Formula & Symmetry & Case & Method & Mean atomic volume [Å³/atom] \\
\hline
W₄BC & P2/c & -1.5% (100) biaxial strain & CHGNet 0.3.0 (machine-learned potential) & 13.0 \\